crystal	system	functional	remark	log10 k_fwd (s⁻¹ per site, unit coverages) at 200 °C	log10 k_fwd (s⁻¹ per site, unit coverages) at 300 °C	log10 k_fwd (s⁻¹ per site, unit coverages) at 400 °C	log₁₀(k_−1/s⁻¹), reverse step, per site with θ = 1 for each reacting adsorbate, T = 300 °C
step in which adsorbed HCOOH and adsorbed Br react to give adsorbed HCOO and adsorbed HBr on Mo(321)	-	harmonic transition-state theory on RPBE//rev-vdW-DF2	-	-0.2	2.3	4.0	11.9
step NH3* + O* → NH2* + OH* on Ru(10-15) with a preadsorbed O coverage of 8.9 nm⁻²	1.35 nm² surface supercell	harmonic transition-state theory on optB88-vdW//rev-vdW-DF2	the same calculation in rev-vdW-DF2 missed its lab check on clean surfaces' barriers; the layer rearranges into a higher form than its reference, and a lower one may exist; the search may have missed a lower arrangement of the layer	2.1	4.1	5.4	2.1